Formula, System, Functional, Remark, Largest depth attained by Ar along the inward normal from the uppermost host atom (negative above it) [angstrom], Distance of closest approach between the projectile and any Cl atom [angstrom], Distance of closest approach between the projectile and any H atom [angstrom], Distance of closest approach between the projectile and any N atom [angstrom], Distance of closest approach between the projectile and any Si atom [angstrom]
"β-Si3N4(0001) (6.0 NH2/nm², 6.0 NH/nm²) after adding 2.7 HCl/nm²", "one impact of a neutral 25 eV Ar atom, incident along the normal, aimed at a point 0.1 Å from the highest Si atom, on a line that passes 1.66 Å from H 4.3 Å above the top and 1.73 Å from N 3.3 Å above the top, slab at 0 K", r2SCAN molecular dynamics, "one trajectory, not a mean", 0.63, 2.48, 1.62, 1.89, 2.40